Formula	System	Method	Remark	Shorter of the two new Ge-Si bond distances in the product [angstrom]	Length of the longer of the two newly formed Ge–Si bonds in the product [angstrom]
clean Si(001)-2×1, strained by +1.5% in its plane	reaction Ge2H6(g) → GeH3* + GeH3* (dissociative adsorption; the two halves go to facing atoms of two dimer rows) at whichever two nearby dimer atoms give the lowest path (bare Si and bare Si), 2.44 nm² cell	r2SCAN+rVV10	the path was followed in a higher electronic state	2.38	2.38